DFT results

DD-PBE0 on HSE06 geometries gives a carbon substitutional on oxygen adjacent to a magnesium substitutional on silicon (C<sub>O</sub>–Mg<sub>Si</sub>) in quartz (silica) [P3<sub>2</sub>21] (charge -1, spin 1/2, about C1 symmetry, nucleus: Mg with 3 O at 1.85 to 2.41 Å and 1 C at 2.06 Å, part of the defect, 2.06 Å from the atom with the most spin) (remark: the isotropic part lacks core polarization) an isotropic ²⁵Mg hyperfine coupling a of 8.96 MHz and an axial ²⁵Mg hyperfine coupling b (A∥ = a + 2b) of -0.33 MHz.

scalar-relativistic LDA predicts that an isolated pair of neutral Fe and Ru atoms (lowest electronic state found, relative to the separate atoms) (remark: not checked against measurements) has an interaction energy (0.6 Å apart) of 988.4 eV, an interaction energy (0.7 Å apart) of 528.9 eV, an interaction energy (0.8 Å apart) of 293.9 eV, an interaction energy (0.9 Å apart) of 168.8 eV, an interaction energy (1 Å apart) of 97.80 eV and an interaction energy (1.1 Å apart) of 55.40 eV.